Calculated properties

1. Ba8Cu3Au [C2/m]: PET-MAD-S 1.6 (machine-learned potential) Hill shear modulus 9.95 GPa, VRH Young's modulus 25.16 GPa, maximum zone-centre phonon frequency ω_max of the modelled cell 101.0 cm^-1, alloy formation enthalpy from the I4/mmm parent compounds Ba2Cu and Ba2Au -1.432 meV atom⁻¹, VRH Poisson's ratio 0.264, speed of sound (longitudinal, polycrystalline) 2.472 km s⁻¹